Calculated properties

crystal	system	method	remark	result
O-site N dopant in a-InGaZnO₄	oxygen position formerly bound to one gallium (2.02 Å) and three indium atoms (2.11, 2.16, 2.29 Å)	HSE06 (relaxed in HSE06)	a learned potential made the glass; not checked against measurements, and a related check on crystals missed; one site in one model; includes a lasting rearrangement of the glass	transition level below conduction band (+1/0) 0.78 eV; transition level above valence band (+1/-1) 1.75 eV; transition level above valence band (+1/0) 1.95 eV
regular Si-O bond near the interface of Al2O3 on Si(001)	0.0 Å into the Si from interface 1, the upper (001) face of Si against Al2O3, total charge 0, reaction: Si-O + H2 → Si-H + H-O	r2SCAN + transition-state theory with a kT/h prefactor	one path at one site in one model; not checked against measurements	log10 of the zero-point-corrected forward rate per second (at 125 °C) -17.7; log10 of the zero-point-corrected forward rate per second (at 400 °C) -4.9; log10 of the zero-point-corrected reverse rate per second (at 125 °C) 7.5; log10 of the zero-point-corrected reverse rate per second (at 400 °C) 9.9
gas-phase dipolar dissociation e⁻ + Mo(CO)₃(PH₃) → Mo(CO)₃⁻ + PH₃⁺ + e⁻	-	PBE0-D3(BJ)//ωB97X-D3(BJ)	not checked against measurements	thermochemical threshold energy at 0 K 9.78 eV
gas-phase reaction CoClBr⁻ → CoBr + Cl⁻	-	ωB97M-V//ωB97X-D3(BJ)	not checked against measurements	dissociation energy at 0 K 3.11 eV
gaseous AlMe2(SiH3)⁺	doublet, cation of: dimethyl(silyl)aluminium	ωB97X-D3(BJ)	-	Hirshfeld charge on the Al atom 0.70 e; Hirshfeld charge on each methyl ligand -0.03 e; Hirshfeld charge on the silyl ligand 0.36 e; Hirshfeld spin population on the Al atom 0.23; Hirshfeld spin population on each methyl ligand 0.08; Hirshfeld spin population on the silyl ligand 0.61
otherwise H-covered Si(001)-2×1	band of the antisymmetric B-Cl stretch of Cl bonded to B (one mode per cell) at the reacting site after the step BCl3(g) → BCl2* + Cl* (at the two atoms of one dimer (bare Si and bare Si)), 2.4 nm² cell	rev-vdW-DF2	the product may have lower forms	mean length of the stretching bonds 1.754 Å
layered hexagonal (held flat) Zn0.67Mg0.33O with Ga on 12.5% of the cation sites and compensating vacancies on 6.25% of the cation sites	stress-free, one quasi-random Zn23Mg16Ga6O48 cell	HSE06 on r2SCAN+rVV10 geometries	not checked against measurements	energy relative to the wurtzite phase 25.5 meV per formula unit
unsupported MgO(110) film (NaCl structure, Fm-3m, 10 cation layers)	nothing adsorbed on either face	one-shot HSE06 on r2SCAN+rVV10 orbitals and geometries	not checked against measurements; the k-mesh can miss a band edge	electron affinity (from the bulk band edge, mean of both faces) -0.01 eV
aqueous cleavage of the Si-O bond of Si(OH)3-OCH3 (a cluster model of deposited SiO2) by F⁻	3 additional explicit water molecules, 1 M etchant, associative mechanism	PBE0-D3(BJ)/SMD//B3LYP-D4	this method missed its lab check; the change with temperature is unreliable	log10 of the Eyring rate per bond in s⁻¹ (80 °C, 1 mol/L of etchant) 0.9
initially bare Si0.5Ge0.5(100), with buckled dimers (p(2×2)), after adsorbing 8.2 F per nm²	reaction HF(g) → F(surface) + 1/2 H2(g), lateral cell area of 1.23 nm²	HSE06//r2SCAN+rVV10	r2SCAN+rVV10 missed its lab check on metals; a rebuilt layer, which a real surface needn't reach; one random arrangement of the alloy	mean reaction energy (from zero up to this coverage) -1.49 eV
amorphous SiO2 with 4.1 F per nm²	ligand transfer F* + AlCl(CH3)2 → CH3* + AlFCl(CH3), which hands CH3 to a top Si atom (originally bonded to 3 O and 1 F), 1.45 nm² cell	r2SCAN+rVV10	one patch of a glass that a learned potential made	zero-point correction to the activation barrier (from the adsorbed state) 0.02 eV; zero-point correction to the transition-state energy (relative to the separated reactants) 0.05 eV; zero-point correction to the adsorption energy before reaction 0.03 eV; zero-point correction to the reaction energy (from the separated reactants to the separated products) 0.03 eV
removal of one oxygen atom from an isolated Ni(O)H molecule to leave NiH	-	r2SCAN-D4//ωB97X-D3(BJ)	not checked against measurements; a ground state's spin is unsure	bond dissociation energy at 0 K 3.54 eV